DFT results

r2SCAN+rVV10 run on OH-covered amorphous SiO2 (4.1 nm⁻²), etch step (*O)2Si(OH)2 + HF(g) + H2O(g) → (*O)SiF(OH)2 + *OH + H2O(g) (HF breaking the Si-O back bond, with H2O as the proton's relay), starting geometry around one Si atom: Si-O bonds of 1.60, 1.63, 1.64 and 1.64 Å, in a cell of 1.45 nm² (remark: one patch of a glass that a learned potential made; one site of one small amorphous model; the surface is metastable, as it has a lower form) finished: Bader atomic charge of the reacting silicon atom in the transition-state structure = 3.35 e, Bader atomic charge of the reacting fluorine atom in the transition-state structure = -0.85 e